Computed values

* Si0.5Ge0.5(100)-(2×1), with one H on each dimer atom, recoil ejection of SiH from the surface, kick 25° from the outward normal at a random open azimuth to the group SiH as a whole, which has 3 Si-Ge bonds to the surface and whose Si lies 1.47 Å below the highest atom, 1.22 nm² cell at 0 K: RPBE on r2SCAN geometries (remark: not checked against measurements) frozen-atom removal energy (to take neutral SiH far away with every atom frozen) 5.66 eV
* initially bare Cu(111), then modified (added Br: 9.1 per nm²), recoil ejection of Br from the surface, kick along the outward normal to the Br atom, which has 1 Br-Cu bond to the surface and is outermost, 0.66 nm² cell at 0 K: r2SCAN meta-GGA (remark: this method missed its lab check on differences between elements' cohesive energies) frozen-atom removal energy (to take neutral Br far away with every atom frozen) 2.35 eV
* β-Si3N4(10-10) with 4.5 NH2 and 4.5 NH per nm², recoil ejection of NH2 from the surface, kick along the outward normal to the group NH2 as a whole, which has 1 N-Si bond to the surface and whose N lies 0.52 Å below the highest atom, 1.32 nm² cell at 0 K: PBEsol on r2SCAN geometries (remark: not checked against measurements) frozen-atom removal energy (to take neutral NH2 far away with every atom frozen) 5.08 eV
* bare α-Al2O3(1-102), recoil ejection of O from the surface, kick along the outward normal to the O atom, which has 3 O-Al bonds to the surface and is outermost, 1.22 nm² cell at 0 K: PBEsol on r2SCAN geometries (remark: not checked against measurements) frozen-atom removal energy (to take neutral O far away with every atom frozen) 9.64 eV